Calculated properties

compound & functional & remark & rate per path of descending the step by exchange (25 °C) [s⁻¹] & rate per path of descending the step by exchange (100 °C) [s⁻¹] & rate per path of descending the step by exchange (250 °C) [s⁻¹] & rate per path of descending the step by exchange (400 °C) [s⁻¹] \\
\hline
isolated Pd adatom at the B-type step (triangular microfacet) on Ru(0001) & transition-state theory on RPBE with PBEsol's prefactor & the same calculation in r2SCAN+rVV10 missed its lab check on barriers; the prefactor is assumed, and may be tenfold off & 1.5e-07 & 0.0010 & 25 & 6800 \\